Computed values

Formula & Symmetry & Case & Functional & Remark & ²⁹Si a$_{iso}$ [MHz] & Axial spin-dipolar term b of the ²⁹Si A-tensor (A∥ = a$_{iso}$ + 2b) [MHz] \\
\hline
diamond cubic Si & Fd-3m & Bi on Si's site next to Se on Si's site, charge 0, spin 1/2, about C3v symmetry, nucleus: Si with 4 Si at 2.36 to 2.37 Å, 5.81 Å from the atom with the most spin, mean of 6 alike & HSE & probably depends on the cell's size; the isotropic part lacks core polarization & -20.3 & -0.46 \\